DFT results

ωB97M-V/C-PCM//B3LYP-D4 run on the aqueous cleavage of the Si-Ge bond of Si(OSiH3)(GeH3)2-GeH3 (a cluster model of SiGe under its native oxide) by HF2⁻, 3 further explicit waters, etchant at 1 mol/L, associative path (remark: this method missed its lab check) finished: Gibbs free energy change at 25 °C from the separated reactants to transition state 4 (in which 2 H transfers occur) = 57.6 kJ/mol, Gibbs free energy of the product complex relative to the separated reactants at 25 °C = -74.8 kJ/mol
ωB97M-V/SMD//B3LYP-D4 run on reaction of the F⁻ anion with the silicon nitride model compound Si(NH2)2F-NHSiH3 to break the Si–N bond under aqueous conditions, 2 additional explicit H₂O, etchant at 1 mol L⁻¹, associative reaction path (remark: this method missed its lab check; in ωB97M-V/SMD it lies below a neighboring minimum, so is no barrier from that side) finished: free energy of the H-transfer transition state TS4 relative to the isolated reactants at 25 °C = 48.9 kJ/mol
ωB97M-V/SMD//B3LYP-D4 run on Si-N bond breaking in silicon nitride (modeled by the cluster Si(NHSiH3)2F-NHSiH3) by an aqueous etchant of HF plus HCl, 3 additional explicit water molecules, 1 M preassociated etchant, associative pathway (remark: this method missed its lab check; in ωB97M-V/SMD it lies below a neighboring minimum, so is no barrier from that side) finished: free energy of the H-transfer transition state TS4 relative to the isolated reactants at 25 °C = -39.3 kJ/mol
LC-ωPBE-D3(BJ)/SMD//B3LYP-D4 run on the aqueous cleavage of the Si-N bond of SiF3-NHSiH3 (a cluster model of silicon nitride) by two HF, 3 further explicit waters, etchant at 1 mol/L, its parts already together, associative path (remark: this method missed its lab check; no saddle was found, so a constrained structure stands in for it) finished: Gibbs free energy of the fourth transition state (Si-N bond cleavage) relative to the separated reactants at 25 °C = -18.3 kJ/mol
PBE0-D3(BJ)/SMD//B3LYP-D4 run on H3O⁺-promoted acid hydrolysis of the Si–N bond at the Si(NH2)2-NH unit of the silicon nitride model ring Si(NH2)2NH(SiH2NH)2 in water, 3 additional explicit H₂O, etchant at 1 mol L⁻¹, associative reaction path (remark: this method missed its lab check; in ωB97M-V/SMD it lies below a neighboring minimum, so is no barrier from that side) finished: free energy of the H-transfer transition state TS4 relative to the isolated reactants at 25 °C = -4.9 kJ/mol, ΔG‡ of TS5 measured from the separated reactants (H-transfer step, 25 °C) = -3.6 kJ/mol
ωB97M-V/SMD//B3LYP-D4 run on Si–O scission in SiGe oxide by F⁻(aq) (cluster model: SiF3-OGe(OH)3), 3 additional explicit H₂O, etchant at 1 mol L⁻¹, associative reaction path (remark: this method missed its lab check) finished: Gibbs free energy of the fourth transition state (Si-O bond cleavage) relative to the separated reactants at 25 °C = -14.3 kJ/mol, Gibbs free energy of the product complex relative to the separated reactants at 25 °C = -31.0 kJ/mol
ωB97M-V/C-PCM//B3LYP-D4 run on oxidation of the Ge-Sn bond in the GeSn cluster model GeF3-SnH3 by aqueous peracetic acid, 3 additional explicit water molecules, 1 M etchant, stepwise oxidation (remark: this method missed its lab check) finished: Gibbs energy of the fourth transition state relative to the separated reactants (Sn-O forms and Sn-O breaks, 25 °C) = 9.8 kJ/mol, Gibbs energy of the fourth intermediate relative to the separated reactants (with the bond broken and nothing in its place, 25 °C) = 9.2 kJ/mol, Gibbs energy of the fifth transition state relative to the separated reactants (Ge-O forms and O-O breaks, 25 °C) = 69.1 kJ/mol, Gibbs free energy of the product complex relative to the separated reactants at 25 °C = -369.4 kJ/mol
ωB97M-V/C-PCM//B3LYP-D4 run on aqueous cleavage of the Si-O bond of SiF2-O in the ring SiF2O(SiH2O)3 (a cluster model of SiO2) by acid hydrolysis with H3O⁺, 3 additional explicit H₂O, etchant at 1 mol L⁻¹, associative reaction path (remark: this method missed its lab check; in ωB97M-V/SMD it lies below a neighboring minimum, so is no barrier from that side; probably too high, as the hydronium must stay beside the bond) finished: Gibbs free energy of the fourth transition state (Si-O bond cleavage) relative to the separated reactants at 25 °C = 86.6 kJ/mol
ωB97M-V/SMD//B3LYP-D4 run on Si–N scission of a water-solvated silicon nitride cluster (Si(NH2)3-NHSiF3) by HF in combination with the H3O⁺ cation, 3 additional explicit water molecules, 1 M preassociated etchant, associative pathway (remark: this method missed its lab check) finished: Gibbs free energy of TS4 (Si–F bond formation) relative to the separated reactants at 25 °C = -57.6 kJ/mol, ΔG(INT4) vs. separated reactants (adduct, 25 °C) = -167.7 kJ/mol, TS5 Gibbs energy minus the sum of the isolated reactant Gibbs energies (2 H transfers, T = 25 °C) = -75.2 kJ/mol, relative free energy ΔG of the adduct IM5 at 25 °C (separated reactants taken as zero) = -96.5 kJ/mol, Gibbs free energy of TS6 (Si-N bond cleavage) relative to the separated reactants at 25 °C = -94.1 kJ/mol, Gibbs free energy of the product complex relative to the separated reactants at 25 °C = -188.9 kJ/mol
PBE0-D3(BJ)/SMD//B3LYP-D4 run on Si-N bond breaking by H2O (H3PO4-assisted, aqueous, Si3N4 cluster model Si(OH)2F-NHSiH3), 3 additional explicit H₂O, etchant at 1 mol L⁻¹, associative reaction path (remark: this method missed its lab check) finished: Gibbs free energy of the fourth transition state (Si-N bond cleavage) relative to the separated reactants at 25 °C = 20.3 kJ/mol, Gibbs free energy of the product complex relative to the separated reactants at 25 °C = -26.6 kJ/mol
r2SCAN-D4/SMD//B3LYP-D4 run on aqueous Si–N hydrolysis (cluster: Si(NH2)3-NHSi(CH3)3, model for: SiCN, reagent: H2O, assisting species: H3PO4), 3 additional explicit H₂O, etchant at 1 mol L⁻¹, associative reaction path (remark: this method missed its lab check) finished: Gibbs free energy of TS4 (Si–O bond formation) relative to the separated reactants at 25 °C = -33.5 kJ/mol, ΔG(INT4) vs. separated reactants (adduct, 25 °C) = -67.4 kJ/mol, relative free energy ΔG of the adduct IM5 at 25 °C (separated reactants taken as zero) = -83.4 kJ/mol, Gibbs energy of the sixth transition state relative to the separated reactants (H transfer, 25 °C) = -82.5 kJ/mol, ΔG(INT6) vs. separated reactants (adduct, 25 °C) = -104.2 kJ/mol, Gibbs energy of the seventh transition state relative to the separated reactants (Si-N breaks, 25 °C) = -56.0 kJ/mol
PBE0-D3(BJ)/SMD//B3LYP-D4 run on neutral Ge–O bond hydrolysis in Ge(OH)2F–OGe(OH)3 (GeO2 cluster model) in water, model with 3 extra explicit waters, reacting associatively in pure water (remark: this method missed its lab check) finished: Gibbs free energy of the fourth transition state (Ge-O bond cleavage) relative to the separated reactants at 25 °C = 16.7 kJ/mol, Gibbs free energy of the product complex relative to the separated reactants at 25 °C = 2.4 kJ/mol
PBE0-D3(BJ)/SMD//B3LYP-D4 run on reaction of the F⁻ anion with the silicon nitride model compound SiF3-NHSiH3 to break the Si–N bond under aqueous conditions, 3 additional explicit H₂O, etchant at 1 mol L⁻¹, associative reaction path (remark: this method missed its lab check) finished: Gibbs free energy of the fourth transition state (Si-N bond cleavage) relative to the separated reactants at 25 °C = -25.6 kJ/mol, Gibbs free energy of the product complex relative to the separated reactants at 25 °C = -46.4 kJ/mol
LC-ωPBE-D3(BJ)/SMD//B3LYP-D4 run on aqueous cleavage of the Si-O bond of SiF3-OAs(OH)2 (a cluster model of arsenic-doped oxide) by water (helped by H3PO4), 3 additional explicit H₂O, etchant at 1 mol L⁻¹, associative reaction path (remark: this method missed its lab check; in ωB97M-V/SMD it lies below a neighboring minimum, so is no barrier from that side) finished: Gibbs free energy of the fourth transition state (Si-O bond cleavage) relative to the separated reactants at 25 °C = 29.1 kJ/mol
ωB97M-V/C-PCM//B3LYP-D4 run on aqueous cleavage of the Si-N bond of Si(NH2)2(OH)-NHSiH3 (a cluster model of silicon nitride) by water (helped by acetic acid), 3 additional explicit H₂O, etchant at 1 mol L⁻¹, associative reaction path (remark: this method missed its lab check) finished: Gibbs free energy of TS4 (Si–O bond formation) relative to the separated reactants at 25 °C = 5.2 kJ/mol, ΔG(INT4) vs. separated reactants (adduct, 25 °C) = 0.1 kJ/mol, relative free energy ΔG of the adduct IM5 at 25 °C (separated reactants taken as zero) = -6.8 kJ/mol, Gibbs energy of the sixth transition state relative to the separated reactants (2 H transfers, 25 °C) = 16.3 kJ/mol, ΔG(INT6) vs. separated reactants (adduct, 25 °C) = -24.7 kJ/mol, Gibbs energy of the seventh transition state relative to the separated reactants (Si-N breaks, 25 °C) = -9.6 kJ/mol
ωB97M-V/C-PCM//B3LYP-D4 run on SiF3-N(SiH3)2 + H3O⁺ acid hydrolysis reaction in water (Si–N cleavage, silicon nitride cluster model), 3 additional explicit H₂O, etchant at 1 mol L⁻¹, associative reaction path (remark: this method missed its lab check) finished: Gibbs free energy of the fourth transition state (Si-N bond cleavage) relative to the separated reactants at 25 °C = 49.1 kJ/mol, Gibbs free energy of the product complex relative to the separated reactants at 25 °C = 6.8 kJ/mol
r2SCAN-D4/SMD//B3LYP-D4 run on H3PO4-assisted hydrolysis of the Si–N bond in the silicon oxynitride cluster model Si(OSiH3)(NH2)2-NHSiH3 in aqueous solution, 3 additional explicit H₂O, etchant at 1 mol L⁻¹, associative reaction path (remark: this method missed its lab check; in ωB97M-V/SMD it lies below a neighboring minimum, so is no barrier from that side) finished: free energy of the H-transfer transition state TS4 relative to the isolated reactants at 25 °C = -53.3 kJ/mol
ωB97M-V/SMD//B3LYP-D4 run on H3PO4-mediated In–O bond scission in the In2O3 model cluster In(OH)2(H2O)-OIn(OH)2(H2O) in water, 3 additional explicit water molecules, 1 M etchant, pathway in which the metal first binds the incoming group (remark: this method missed its lab check; includes the metal's uptake of water; the metal may hold too few waters; forms with a further bridge, which can be much lower, were left out) finished: Gibbs free energy of the fourth transition state (In-O bond cleavage) relative to the separated reactants at 25 °C = -70.7 kJ/mol, Gibbs free energy of the product complex relative to the separated reactants at 25 °C = -72.8 kJ/mol
ωB97M-V/C-PCM//B3LYP-D4 run on the aqueous cleavage of the Si-O bond of Si(OSiH3)2(NH2)-OSiH3 (a cluster model of silicon oxynitride) by HF with H3O⁺, 3 further explicit waters, etchant at 1 mol/L, its parts already together, associative path (remark: this method missed its lab check) finished: Gibbs free energy of the fourth transition state (Si-O bond cleavage) relative to the separated reactants at 25 °C = -19.1 kJ/mol, Gibbs free energy of the product complex relative to the separated reactants at 25 °C = -28.2 kJ/mol
PBE0-D3(BJ)/SMD//B3LYP-D4 run on aqueous cleavage of the Si-O bond of Si(OH)2F-OSi(OH)3 (a cluster model of SiO2) by water (helped by NH4⁺), 3 additional explicit H₂O, etchant at 1 mol L⁻¹, associative reaction path (remark: this method missed its lab check; in ωB97M-V/SMD it lies below a neighboring minimum, so is no barrier from that side) finished: Gibbs free energy of the fourth transition state (Si-O bond cleavage) relative to the separated reactants at 25 °C = 52.0 kJ/mol
r2SCAN-D4/SMD//B3LYP-D4 run on the aqueous cleavage of the Si-N bond of SiF3-NHSiH3 (a cluster model of silicon nitride) by NH2O⁻, 3 further explicit waters, etchant at 1 mol/L, associative path (remark: this method missed its lab check; in ωB97M-V/SMD it lies below a neighboring minimum, so is no barrier from that side) finished: free energy of the H-transfer transition state TS4 relative to the isolated reactants at 25 °C = -38.6 kJ/mol, ΔG‡ of TS5 measured from the separated reactants (H-transfer step, 25 °C) = -56.3 kJ/mol
PBE0-D3(BJ)/SMD//B3LYP-D4 run on Si nitride Si-N bond cleavage by OH⁻ (Si(OH)3-NH2 cluster, aqueous phase), 4 additional explicit H₂O, etchant at 1 mol L⁻¹, associative reaction path (remark: this method missed its lab check) finished: Gibbs free energy of the fourth transition state (Si-N bond cleavage) relative to the separated reactants at 25 °C = -4.9 kJ/mol, Gibbs free energy of the product complex relative to the separated reactants at 25 °C = -51.5 kJ/mol
LC-ωPBE-D3(BJ)/SMD//B3LYP-D4 run on the aqueous cleavage of the Si-O bond of Si(OH)2F-OSiH3 (a cluster model of SiO2) by water (helped by H3PO4), 3 further explicit waters, etchant at 1 mol/L, associative path (remark: this method missed its lab check) finished: Gibbs free energy of the fourth transition state (Si-O bond cleavage) relative to the separated reactants at 25 °C = 51.8 kJ/mol, Gibbs free energy of the product complex relative to the separated reactants at 25 °C = 27.7 kJ/mol
ωB97M-V/SMD//B3LYP-D4 run on Si-N bond breaking in silicon nitride (modeled by the cluster Si(NH2)2F-NHSiH3) by an aqueous etchant of HF plus H3PO4, 3 additional explicit water molecules, 1 M preassociated etchant, associative pathway (remark: this method missed its lab check) finished: Gibbs free energy change at 25 °C from the separated reactants to transition state 4 (in which 2 H transfers occur) = -72.2 kJ/mol, ΔG(INT4) vs. separated reactants (adduct, 25 °C) = -118.2 kJ/mol, Gibbs free energy of the fifth transition state (Si–N bond cleavage) relative to the separated reactants at 25 °C = -80.1 kJ/mol, Gibbs free energy of the product complex relative to the separated reactants at 25 °C = -97.9 kJ/mol
PBE0-D3(BJ)/SMD//B3LYP-D4 run on the aqueous cleavage of the Sn-O bond of Sn(OH)3-OSn(OH)3 (a cluster model of SnO2) by oxalic acid, 3 further explicit waters, etchant at 1 mol/L, a path on which the metal first binds the new group (remark: this method missed its lab check; no saddle was found, so a constrained structure stands in for it; includes the metal's uptake of water; the metal may hold too few waters; forms with a further bridge, which can be much lower, were left out) finished: Gibbs free energy of the fourth transition state (Sn-O bond cleavage) relative to the separated reactants at 25 °C = -84.5 kJ/mol
r2SCAN-D4/SMD//B3LYP-D4 run on wet-etch step in which aqueous H2F3⁻ breaks the Si-O bond of the SiO2 cluster model Si(OH)F2-OSiH3, 3 additional explicit H₂O, etchant at 1 mol L⁻¹, associative reaction path (remark: this method missed its lab check; in ωB97M-V/SMD it lies below a neighboring minimum, so is no barrier from that side) finished: free energy of the H-transfer transition state TS4 relative to the isolated reactants at 25 °C = -32.0 kJ/mol
PBE0-D3(BJ)/SMD//B3LYP-D4 run on HF-mediated Si–O bond scission in the SiO2 model cluster SiF3-OSi(OH)2F in water, 3 additional explicit H₂O, etchant at 1 mol L⁻¹, associative reaction path (remark: this method missed its lab check) finished: Gibbs free energy of the fourth transition state (Si-O bond cleavage) relative to the separated reactants at 25 °C = 17.4 kJ/mol, Gibbs free energy of the product complex relative to the separated reactants at 25 °C = 7.5 kJ/mol
LC-ωPBE-D3(BJ)/SMD//B3LYP-D4 run on aqueous cleavage of the Hf-N bond of Hf(NH2)3-NHHf(NH2)3 (a cluster model of a nitrogen-rich nitride of Hf) by HF2⁻, 3 additional explicit water molecules, 1 M etchant, pathway in which the metal first binds the incoming group (remark: this method missed its lab check; includes the metal's uptake of water; the metal may hold too few waters; forms with a further bridge, which can be much lower, were left out) finished: Gibbs free energy of the fourth transition state (Hf-N bond cleavage) relative to the separated reactants at 25 °C = -388.3 kJ/mol, Gibbs free energy of the product complex relative to the separated reactants at 25 °C = -434.6 kJ/mol
r2SCAN-D4/SMD//B3LYP-D4 run on aqueous Si–O hydrolysis (cluster: Si(OH)2F-OSiH3, model for: SiO2, reagent: H2O, assisting species: H2SO4), 3 additional explicit water molecules, 1 M preassociated etchant, associative pathway (remark: this method missed its lab check) finished: Gibbs free energy of the fourth transition state (Si-O bond cleavage) relative to the separated reactants at 25 °C = 62.1 kJ/mol, Gibbs free energy of the product complex relative to the separated reactants at 25 °C = 25.1 kJ/mol
PBE0-D3(BJ)/SMD//B3LYP-D4 run on aqueous cleavage of the Si-N bond of Si(NH2)3-NHSiH3 (a cluster model of silicon nitride) by water (helped by NH4⁺), 3 additional explicit H₂O, etchant at 1 mol L⁻¹, associative reaction path (remark: this method missed its lab check) finished: free energy of the H-transfer transition state TS4 relative to the isolated reactants at 25 °C = 8.7 kJ/mol, ΔG(INT4) vs. separated reactants (adduct, 25 °C) = 5.3 kJ/mol, ΔG‡ of TS5 measured from the separated reactants (H-transfer step, 25 °C) = 12.5 kJ/mol, relative free energy ΔG of the adduct IM5 at 25 °C (separated reactants taken as zero) = 1.7 kJ/mol, Gibbs free energy of TS6 (Si-N bond cleavage) relative to the separated reactants at 25 °C = 7.6 kJ/mol, Gibbs free energy of the product complex relative to the separated reactants at 25 °C = -70.1 kJ/mol
LC-ωPBE-D3(BJ)/SMD//B3LYP-D4 run on aqueous-phase Si–O bond scission in the SiO2 cluster model Si(OSiH3)F2-OSiH3 by HO2⁻ without O–O cleavage in the anion, 3 additional explicit H₂O, etchant at 1 mol L⁻¹, associative reaction path (remark: this method missed its lab check) finished: Gibbs free energy of the fourth transition state (Si-O bond cleavage) relative to the separated reactants at 25 °C = 13.8 kJ/mol, Gibbs free energy of the product complex relative to the separated reactants at 25 °C = -19.3 kJ/mol
ωB97M-V/C-PCM//B3LYP-D4 run on HF-mediated Si–O bond scission in the SiO2 model cluster Si(OSiH3)F2-OSiH3 in water, 4 additional explicit H₂O, etchant at 1 mol L⁻¹, associative reaction path (remark: this method missed its lab check) finished: Gibbs free energy of the fourth transition state (Si-O bond cleavage) relative to the separated reactants at 25 °C = 44.6 kJ/mol, Gibbs free energy of the product complex relative to the separated reactants at 25 °C = 42.2 kJ/mol